Computed values

FeCoPd4Ni5 (space group Cm), +3% biaxial strain in the (001) plane, other dimensions held
functional: SevenNet-0 (machine-learned potential)
strain-induced change in total energy: 26.49 meV/atom
average in-plane stress (σ_xx + σ_yy)/2 (tensile > 0): 10.29 GPa